DFT results

When trimethyl(methylamino)germane at 200 °C is calculated with PBE-D3, the reaction energy on the oxide surface is -0.57 eV, the log₁₀ S (selectivity for oxide) is 8.33, the log₁₀ of the saturation dose for coating the hole, in Pa·s is 3.82 and the log10 fractional coverage, slower-reacting surface is -7.85.